{"compound": "K2Ca6As", "space_group": "P-3m1, no. 164", "method": "r²SCAN+rVV10", "net magnetic moment μ [μ_B/atom]": 0.05}
{"compound": "MgSi4C4O", "space_group": "P3m1, no. 156", "method": "an optimally tuned hybrid (PBE-based)", "excess of the minimum direct energy gap over E_g as predicted by the optimally tuned hybrid [eV]": 1.17, "optimally tuned short-range exact-exchange fraction [%]": 29.1, "spread of the Wannier function used for tuning [Å²]": 1.98}
{"compound": "InAlTe2 (1 1 0) surface", "space_group": "I4/mcm, no. 140", "method": "r2SCAN", "specific surface energy [J/m²]": 0.13}
{"compound": "K2Zn3O4", "space_group": "C2/c, no. 15", "method": "an optimally tuned hybrid (PBE-based, with a spin-orbit correction)", "excess of the minimum direct energy gap over E_g as predicted by the optimally tuned hybrid [eV]": 0.00}
{"compound": "CaGe4O9", "space_group": "P321", "method": "r2SCAN", "net magnetic moment μ [μ_B/atom]": 0.00}
{"compound": "NbMnCo3Si", "space_group": "R3m", "system": "(01-15) surface", "method": "r2SCAN", "specific surface energy [J/m²]": 2.55}
{"compound": "Rb2Si4O9", "space_group": "P31m, no. 157", "method": "r²SCAN+rVV10", "enthalpy of formation [eV/atom]": -2.83, "measured": "Rb2Si4O9 (phase not stated): formation enthalpy -980.8 kcal/mol (single crystal, 298 K)"}
{"compound": "AcO", "space_group": "P-3m1", "method": "r²SCAN+rVV10", "density [g/cm^3]": 7.62, "E_hull (compound itself excluded from the hull) [meV per atom]": 85, "atomization energy per atom [eV/atom]": 6.31, "density of states at the Fermi energy [per eV per atom]": 0.18}
{"compound": "Sr3Ir2O9", "space_group": "R-3c, no. 167", "method": "a search for hops corrected in HSE06 (with a learned potential, which alone relaxed some or all structures)", "remark": "here with no correction for the supercell's size", "HSE06 diffusion barrier for interstitial copper along the most favourable path [eV]": 0.38}
{"compound": "Mg7AlO7", "space_group": "P4/mmm, no. 123", "method": "r2SCAN", "shear modulus of elasticity [GPa]": 106, "Young's modulus of elasticity [GPa]": 254}
{"compound": "NdMg5Ni", "space_group": "Cmcm, no. 63", "system": "compare: mixture", "method": "BEEF-vdW against the same mixture", "ΔE vs. competing-phase mixture (BEEF-vdW) [meV per atom]": -5}
{"compound": "cubic pyrochlore calcium pyrotantalate", "method": "HSE06", "enthalpy of formation [eV/atom]": -3.14}
{"compound": "Co10Ge3Si7", "space_group": "P21, no. 4", "method": "r2SCAN", "shear modulus of elasticity [GPa]": 115, "Young's modulus of elasticity [GPa]": 293}
{"compound": "Ge3Sb2Se6", "space_group": "C2/m, no. 12", "method": "r²SCAN+D4", "enthalpy of formation [eV/atom]": -0.22}
{"compound": "Ga12BiAs11", "space_group": "P3m1, no. 156", "method": "r2SCAN", "incompressibility [GPa]": 69}
{"compound": "HfTa2Au", "space_group": "P4/nmm, no. 129", "method": "r2SCAN", "density [g/cm^3]": 16.39, "E_hull (compound itself excluded from the hull) [meV per atom]": 54, "atomization energy per atom [eV/atom]": 6.67, "density of states at the Fermi energy [per eV per atom]": 0.94}
{"compound": "Bi2S", "space_group": "P2/m, no. 10", "method": "r²SCAN+rVV10", "net magnetic moment μ [μ_B/atom]": 0.00}
{"compound": "LiZnI3", "space_group": "P1, no. 1", "system": "tellurium replacing iodine (Te_{I})", "method": "the study of a defect (r²SCAN+rVV10, against HSE06's band edges, with one trapped carrier's self-interaction removed)", "ΔH_f of the defect at E_F = E_VBM + E_g/2 in its most favorable growth limit [eV]": 0.04}
{"compound": "B2SO6 (10-14) surface", "space_group": "R32, no. 155", "method": "r²SCAN+rVV10", "specific surface energy [J/m²]": 0.12}
{"compound": "AgWO3", "space_group": "Pm-3m", "method": "r2SCAN", "net magnetic moment μ [μ_B/atom]": 0.00}
{"compound": "Ti2Si2AsTe", "space_group": "P4mm, no. 99", "method": "r2SCAN", "incompressibility [GPa]": 107}
{"compound": "Sm3ReO8", "space_group": "P21/c, no. 14", "method": "HSE06", "remark": "4f levels left out", "calculated band gap E_g [eV]": 3.04}
{"compound": "Li2WO4", "space_group": "Fd-3m", "method": "r2SCAN", "enthalpy of formation [eV/atom]": -2.40, "measured": "Li2WO4 (hexagonal, R-3): formation enthalpy -1603.7 kJ/mol (298 K)"}
{"compound": "PdAlF5", "space_group": "C2/c", "system": "(001) surface", "method": "the study of adsorption in HSE06+D4 (starting from r²SCAN's structures)", "CO adsorption energy (HSE06+D4) [eV]": -1.00}
{"compound": "NaCuSe (11-24) surface", "space_group": "P63/mmc, no. 194", "method": "the study of adsorption in HSE06 (starting from r²SCAN's structures)", "HSE06 adsorption energy of CO [eV]": -0.52}
{"compound": "LuF3 (lutetium fluoride)", "space_group": "Pnma, no. 62", "method": "HSE06", "calculated direct band gap [eV]": 10.04}
{"compound": "CuAl2Cr3S8", "space_group": "R3m, no. 160", "method": "HSE06", "calculated direct band gap [eV]": 2.14}
{"compound": "Ca2PbZrO6 (0 0 1) surface", "space_group": "P21/c, no. 14", "method": "r2SCAN", "specific surface energy [J/m²]": 1.24}
{"compound": "Ba8Zr3Ta4O24", "space_group": "P-3m1, no. 164", "method": "r2SCAN", "shear modulus of elasticity [GPa]": 74, "Young's modulus of elasticity [GPa]": 187}
{"compound": "Hf15PtGe16", "space_group": "Cm", "method": "r2SCAN", "net magnetic moment μ [μ_B/atom]": 0.00}
{"compound": "ThTcCoSi2 (1 1 6) surface", "space_group": "I-4m2, no. 119", "system": "no spin", "method": "r2SCAN", "vacuum work function [eV]": 3.91}
{"compound": "Ag2CdSiO4 (1 1 0) surface", "space_group": "Pc, no. 7", "method": "r²SCAN+rVV10", "remark": "may be polar", "specific surface energy [J/m²]": 0.84}